Simulation summary

compound & symmetry & functional & remark & energy relative to the composition-weighted average of MgZnHg2Te4 and MgZnSn2Te4 in their I-42m forms [meV/atom] \\
\hline
Mg2Zn2Sn3HgTe8 & C2 & PET-OMAD-S (machine-learned potential) & doubtful: the cell and its end members may not have kept one structure & 7.397 \\